VPbO2 in R-3m, #166, ε_[11-20] = -1%, uniaxial by BEEF-vdW → net magnetic moment μ 0.4 μ_B/atom
V3Hg in Pm-3n, #223 by DFT (PBEsol) → net magnetic moment μ 0.3 μ_B/atom
MnHfBr6 in R-3, #148 by WC → net magnetic moment μ 0.6 μ_B/atom
Nb3Fe2Pd in P4/mmm by GAM → net magnetic moment μ 0.6 μ_B/atom
Mg2Sc2MoWO8 in C2/m, #12, +1.5% [010] uniaxial strain, lateral dimensions fixed by DFT (r2SCAN) (remark: not the ground state) → net magnetic moment μ 0.0 μ_B/atom
BaCrSO in P21/m, #11 by DFT (PBEsol) → net magnetic moment μ 0.0 μ_B/atom
Nb2Mn3Sn in R-3m by HISS → net magnetic moment μ 2.0 μ_B/atom
HfNb2MoO6 in R3 by MS-PBEl → net magnetic moment μ 0.0 μ_B/atom